{"formula": "pristine monoclinic ZrO2(-111)", "case": "ligand transfer O* + NbF5 → O-NbF4* + F*, which hands F to a top Zr atom (originally bonded to 6 O), periodic surface cell, 1.33 nm² in area", "xc": "r²SCAN+rVV10", "interatomic F-Zr distance in the activated complex (bond made by the reaction) [Å]": 1.97, "interatomic Nb-O distance in the activated complex (bond made by the reaction) [Å]": 1.80, "Nb-F separation at the saddle point (bond broken in the reaction) [Å]": 2.95, "lower bound for the TS imaginary mode (magnitude) [cm⁻¹]": 62}